First-principles data

crystal & space group & system & theory & theoretical band gap [eV] & experiment \\
\hline
Ta2Co & I4/mcm, #140 & - & HSE12+SOC & 0.00 & band gap = 0 eV (C16, a metal, no gap) \\
CO2 & Pbcn & at 8 GPa & HSE06+D3 & 8.77 & - \\